According to vdW-DF-cx, Li3Ag4Au4 in Cm has a calculated Eg of 0.00 eV.
According to DFT (PBEsol), a neutral Se vacancy in ScInSe2 in R-3m (28-atom cell) has a calculated largest eigenvalue gap in the neighborhood of the Fermi level of 0.257 eV and a calculated ε(lowest unoccupied) − ε(highest occupied) of 0.257 eV.
According to r2SCAN meta-GGA, TaNb7As3P5 in C2 has a lattice parameter a of 10.68 angstrom, a cell length b of 11.56 angstrom and a cell length c of 4.785 angstrom.
According to DFT (PBEsol), CdSnCl6 (10-10) in R-3 (9.0 Å slab) has a surface energy per unit area of 0.15 J/m2.
At the r2SCAN meta-GGA level, neutral B_i in Fe3Sn7 in Im-3m (iron-rich, 40 atoms/cell) shows a defect formation enthalpy ΔHf of 1.36 eV.
According to HSE06 hybrid DFT, hexagonal perovskite barium nickelate has a lattice parameter a of 5.645 angstrom and a cell length c of 4.775 angstrom. When BaNiO3 (P63/mmc) is measured, a = 5.631, c = 4.808 Å (hexagonal).
At the WC level, Pt3Ni4 (0 1 0) in Immm (8.9 Å slab) shows a net spin moment of 0.57 μ_B/atom.
At the PET-OMAD-S (machine-learned potential) level, neutral Li_i in Al2S3 (aluminum sulfide) in R-3 (aluminum-rich, 70 atoms/cell) shows a defect formation enthalpy ΔHf of -1.61 eV.
At the r2SCAN+D3(BJ)-ATM level, Au_In in Bi2Te3-type indium(III) telluride (with 25% gold) shows an electronic density of states near the Fermi level (within about 0.4 eV) of 0.387 states/eV per atom.
At the rev-vdW-DF2 level, an atomically thin sheet of InVCGe in R3m (2 monolayers) shows a cleavage energy Ecl of 0.51 J/m2.
According to r2SCAN meta-GGA, a neutral Cu-on-B antisite (site 2 of 4) in Li6CuB4O10 in P1 (42-atom cell) has a total magnetic moment per cell of 2 Bohr magnetons and a highest spin magnetic moment among all atomic sites of 0.660 Bohr magnetons.
At the rev-vdW-DF2 level, neutral Va_Pd in ScPd2AgGa2 in P-3m1 (36-atom simulation cell, with respect to the elemental phases) (remark: doubtful: it includes the strain energy of another functional's geometry) shows a defect formation enthalpy ΔHf of 1.63 eV.
According to r2SCAN+SOC, PtPd4Cu4 in I4/mmm (remark: doubtful: it includes the strain energy of another functional's geometry) has a formation energy of -0.09 eV/atom.
According to r2SCAN meta-GGA, Co substituting for Cr in Sc2CrC2 in C2/m (1 in 6) has a lattice parameter a of 10.26 angstrom, a cell length b of 4.683 angstrom, a cell length c of 6.254 angstrom, a doped-site bond distance d_avg, averaged over the 3 nearest neighbours of 1.903 angstrom and a ΔV/V (per-atom volumes) of -0.177 %.
At the HSE03 level, Ag_Au in SrAuP in P-6m2 (with 25% silver) shows an electronic density of states near the Fermi level (within about 0.4 eV) of 0.171 states/eV per atom.
At the r2SCAN+SOC level, the (001) surface of WIr3 in Pmmn (9.6 Å film) shows an electronic density of states near the Fermi level (within about 0.2 eV) of 0.897 states/eV per atom.